- [WOCl₂(OH)₂(H₂O)]- in aqueous media, doublet state, octahedral geometry: B3LYP-D4/C-PCM with 12 explicit outer waters mean bond length ⟨W–Cl⟩ 2.481 angstrom, average W=O bond length 1.723 angstrom, average W–O(hydroxide) bond length 1.966 angstrom, average W–OH₂ bond length 2.346 angstrom, number of hydrogen bonds accepted from the solute by outer-shell water molecules 4, number of solute–outer water hydrogen bonds with the solute as acceptor 5